* Cu₂Te₂O₅Cl₂ (space group P4̄), S_Cl defect, sublattice concentration 1/8: r2SCAN (remark: not the ground state) M_tot per cell 7 μB, largest single-site spin moment (m_max) 0.661 μB
* famatinite Cu₃SbS₄, Cr_Sb defect, sublattice concentration 1/4: HSE06 M_tot per cell 1.375 μB, largest single-site spin moment (m_max) 2.476 μB
* CsMgTlCl₆ (space group P312), Se_Cl defect, sublattice concentration 1/18: r2SCAN+D3(BJ)-ATM M_tot per cell 1 μB, largest single-site spin moment (m_max) 0.678 μB
* BiAsSe₃ (space group R3m), Ni_As defect, sublattice concentration 1/7: rVV10 M_tot per cell 1.073 μB, largest single-site spin moment (m_max) 0.691 μB
* CuC₂N₃ (space group Cmcm), Ge_N defect (next to 1 C), sublattice concentration 1/24: r2SCAN+D3(BJ) M_tot per cell 1 μB, largest single-site spin moment (m_max) 0.096 μB
* WMo5Co7 (space group R3m), Nb substituting for W, 1 in 4: PBEsol (remark: doubtful) M_tot per cell 5.847 μB
* Ba6S5Te (space group C2/m), neutral H interstitial, 36-atom cell: PBEsol M_tot per cell 1 μB, largest single-site spin moment (m_max) 0.220 μB
* ZrGeO₄ (space group I4₁/a), Bi_Zr defect, 25% Bi substitution: LDA (remark: doubtful) M_tot per cell 0.247 μB, largest single-site spin moment (m_max) 0.045 μB